1. Co2FeAl (space group Fm-3m), (110) surface: RPBE O adsorption energy (RPBE) -0.45 eV, C adsorption energy (RPBE) 1.48 eV, carbon adsorption energy minus oxygen adsorption energy calculated with the RPBE functional 1.929 eV